Computed values

iridium (Ir) in Fm-3m, no. 225, foreign Ru atom on the (111) crystal face, unreconstructed, with the B step (close-packed, with a triangular microfacet), on the vicinal (332) surface with terraces 12.5 Å wide, one Ru per 8.1 Å of step; PBEsol (remark: the same calculation in r2SCAN+rVV10 missed its lab check); E_terrace − E_step (total energies at the most stable site of each kind, positive if the step is preferred): 0.13 eV; change in step energy per unit length on moving Ru from the terrace to the step: -15 meV/Å; dilute-limit Boltzmann estimate of log10(best step site occupancy/best terrace site occupancy) at 25 °C: 2.1; dilute-limit Boltzmann estimate of log10(best step site occupancy/best terrace site occupancy) at 200 °C: 1.3; dilute-limit Boltzmann estimate of log10(best step site occupancy/best terrace site occupancy) at 400 °C: 0.9
cobalt (Co) in Fm-3m, no. 225, adsorbed N* on the (111) facet, unreconstructed, with the B step (close-packed, with a triangular microfacet), on the vicinal (332) surface with terraces 11.3 Å wide, one N per 7.3 Å of step; PBEsol (remark: the same calculation in r2SCAN+rVV10 missed its lab check); E_terrace − E_step (total energies at the most stable site of each kind, positive if the step is preferred): 0.11 eV; change in step energy per unit length on moving N from the terrace to the step: -15 meV/Å; dilute-limit Boltzmann estimate of log10(best step site occupancy/best terrace site occupancy) at 25 °C: 1.9; dilute-limit Boltzmann estimate of log10(best step site occupancy/best terrace site occupancy) at 200 °C: 1.2; dilute-limit Boltzmann estimate of log10(best step site occupancy/best terrace site occupancy) at 400 °C: 0.8